Calculated properties

| formula | symmetry | case | method | remark | result | experiment |
|---|---|---|---|---|---|---|
| CaAgAuSiS4 | C2 | - | DFT (PBEsol) | - | threshold energy for strong absorption (10 per micrometer) 2.487 eV; R at 589 nm 27.73 %; n(589 nm) 3.222; 589 nm extinction coefficient 0.094; n(193 nm) 2.055; 193 nm extinction coefficient 1.869 | - |
| RuAl3 | P42/mnm | - | HSE06 hybrid DFT | - | threshold energy for strong absorption (10 per micrometer) 1.517 eV; R at 589 nm 42.10 %; n(193 nm) 1.809; 193 nm extinction coefficient 2.643 | - |
| Cs₂Sr₄BiSbO₁₀ | No. 12 | - | GW (G0W0 from r2SCAN) | - | threshold energy for strong absorption (10 per micrometer) 4.535 eV; R at 589 nm 9.368 %; n(589 nm) 1.882; 589 nm extinction coefficient 0.000; n(193 nm) 2.165; 193 nm extinction coefficient 0.145 | - |
| CsSr₂SbO₅ | No. 71 | - | r2SCAN meta-GGA | - | threshold energy for strong absorption (10 per micrometer) 4.545 eV; R at 589 nm 10.24 %; n(589 nm) 1.941; 589 nm extinction coefficient 0.000; n(193 nm) 2.291; 193 nm extinction coefficient 0.246 | - |
| Ba₂RaAl₃Si₃H₃ | No. 146 | - | HLE17 | - | threshold energy for strong absorption (10 per micrometer) 1.875 eV; R at 589 nm 40.76 %; n(589 nm) 4.282; 589 nm extinction coefficient 1.008; n(193 nm) 0.907; 193 nm extinction coefficient 1.677 | - |
| Ir₄BiSb₃Se₄ | No. 146 | - | DFT (PBEsol) | - | threshold energy for strong absorption (10 per micrometer) 1.532 eV; R at 589 nm 53.18 %; n(589 nm) 5.437; 589 nm extinction coefficient 2.240; n(193 nm) 1.554; 193 nm extinction coefficient 2.479 | - |
| B4As3P | P-43m | - | QSGW | - | threshold energy for strong absorption (10 per micrometer) 4.082 eV; R at 589 nm 25.97 %; n(589 nm) 3.078; 589 nm extinction coefficient 0.003; n(193 nm) 5.247; 193 nm extinction coefficient 3.298 | - |
| NaGaO₂ | No. 122 | substitutional lithium on the sodium site (Li(Na)), 1 out of 8 | r2SCAN meta-GGA | - | threshold energy for strong absorption (10 per micrometer) 4.528 eV; R at 589 nm 7.537 %; n(589 nm) 1.757; 589 nm extinction coefficient 0.000; n(193 nm) 1.671; 193 nm extinction coefficient 0.622 | - |
| SnPtS₂Se₂ | No. 12 | - | r2SCAN+D3(BJ) | - | threshold energy for strong absorption (10 per micrometer) 1.532 eV; R at 589 nm 41.91 %; n(589 nm) 4.137; 589 nm extinction coefficient 1.448; n(193 nm) 2.026; 193 nm extinction coefficient 1.967 | - |
| YGa₃Al₂N₆ | No. 3 | - | RS-DDH | - | threshold energy for strong absorption (10 per micrometer) 4.770 eV; R at 589 nm 15.19 %; n(589 nm) 2.278; 589 nm extinction coefficient 0.000; n(193 nm) 3.006; 193 nm extinction coefficient 0.832 | - |
| M'-type YTaO₄ | - | - | TASK | - | threshold energy for strong absorption (10 per micrometer) 5.805 eV; R at 589 nm 11.45 %; n(589 nm) 2.023; 589 nm extinction coefficient 0.000; n(193 nm) 2.874; 193 nm extinction coefficient 0.777 | - |
| BaN₃Br | No. 11 | - | DFT (PBEsol) | - | threshold energy for strong absorption (10 per micrometer) 4.386 eV; R at 589 nm 13.60 %; n(589 nm) 2.168; 589 nm extinction coefficient 0.000; n(193 nm) 2.044; 193 nm extinction coefficient 0.933 | - |
| LaLuW₃O₁₂ | No. 9 | - | LAK | - | threshold energy for strong absorption (10 per micrometer) 4.619 eV; R at 589 nm 13.25 %; n(589 nm) 2.144; 589 nm extinction coefficient 0.000; n(193 nm) 2.130; 193 nm extinction coefficient 1.052 | - |
| Sn₂Ge₂SeTe₃ | No. 8 | - | revPBE0 | doubtful | threshold energy for strong absorption (10 per micrometer) 1.395 eV; R at 589 nm 67.93 %; n(589 nm) 8.794; 589 nm extinction coefficient 3.711; n(193 nm) 1.230; 193 nm extinction coefficient 1.983 | - |
| AlB3N2P2 | Cm | - | rev-vdW-DF2 | - | threshold energy for strong absorption (10 per micrometer) 2.367 eV; R at 589 nm 29.19 %; n(589 nm) 3.349; 589 nm extinction coefficient 0.066; n(193 nm) 2.584; 193 nm extinction coefficient 1.781 | - |
| Cu₂HfSeS₂ | No. 11 | - | r2SCAN meta-GGA | - | threshold energy for strong absorption (10 per micrometer) 2.078 eV; R at 589 nm 35.50 %; n(589 nm) 3.875; 589 nm extinction coefficient 0.517; n(193 nm) 2.127; 193 nm extinction coefficient 1.475 | - |
| ZnHgV₂O₇ | No. 5 | - | HSE06 hybrid DFT | - | threshold energy for strong absorption (10 per micrometer) 3.896 eV; R at 589 nm 14.58 %; n(589 nm) 2.236; 589 nm extinction coefficient 0.000; n(193 nm) 2.312; 193 nm extinction coefficient 1.173 | - |
| 2H-AlN | - | - | SG4 | - | threshold energy for strong absorption (10 per micrometer) 5.414 eV; R at 589 nm 14.59 %; n(589 nm) 2.236; 589 nm extinction coefficient 0.000; n(193 nm) 3.200; 193 nm extinction coefficient 1.062 | refractive index = 2.15 (at 413.3 nm) |
| Al₄C₃ | No. 12 | - | HLE16 | - | threshold energy for strong absorption (10 per micrometer) 3.784 eV; R at 589 nm 23.25 %; n(589 nm) 2.862; 589 nm extinction coefficient 0.000; n(193 nm) 2.196; 193 nm extinction coefficient 2.089 | Al4C3 (phase not stated): refractive index = 2.7 (at 589 nm, hexagonal) |
| Ti3Pd3GeSi2 | Imm2 | - | r2SCAN meta-GGA | - | threshold energy for strong absorption (10 per micrometer) 1.651 eV; R at 589 nm 61.50 %; n(589 nm) 5.725; 589 nm extinction coefficient 3.776; n(193 nm) 1.651; 193 nm extinction coefficient 2.806 | - |
| SiO₂ | No. 1 | substitutional gold on the silicon site (Au(Si)) (site 2 of 4), 1 out of 8 | TASK | - | threshold energy for strong absorption (10 per micrometer) 3.691 eV; R at 589 nm 5.742 %; n(589 nm) 1.629; 589 nm extinction coefficient 0.032; n(193 nm) 1.365; 193 nm extinction coefficient 0.127 | - |
| CsICl6 | R-3m | - | r2SCAN meta-GGA | - | threshold energy for strong absorption (10 per micrometer) 2.563 eV; R at 589 nm 20.10 %; n(589 nm) 2.625; 589 nm extinction coefficient 0.000; n(193 nm) 0.922; 193 nm extinction coefficient 0.000 | - |
| AgBS2 | R3c | - | mBEEF | - | threshold energy for strong absorption (10 per micrometer) 2.736 eV; R at 589 nm 20.34 %; n(589 nm) 2.643; 589 nm extinction coefficient 0.003; n(193 nm) 2.291; 193 nm extinction coefficient 1.090 | - |
| Mg₄ZnSTe₄ | No. 1 | - | r2SCAN meta-GGA | - | threshold energy for strong absorption (10 per micrometer) 3.594 eV; R at 589 nm 18.70 %; n(589 nm) 2.524; 589 nm extinction coefficient 0.000; n(193 nm) 2.095; 193 nm extinction coefficient 2.055 | - |